{"formula": "interstitial hydrogen in amorphous indium zinc oxide (In:Zn = 5:1)", "case": "mean value over the sites", "xc": "HSE06 (relaxed in HSE06) + transition-state theory with r²SCAN prefactors", "remark": "a learned potential made the glass; not checked against measurements", "base-10 logarithm of the transition-state-theory rate (per second) of the lowest-barrier proton migration step to another O, q = +1, 100 °C": 5.0, "base-10 logarithm of the transition-state-theory rate (per second) of the lowest-barrier proton migration step to another O, q = +1, 250 °C": 7.3, "base-10 logarithm of the transition-state-theory rate (per second) of the lowest-barrier proton migration step to another O, q = +1, 400 °C": 8.5}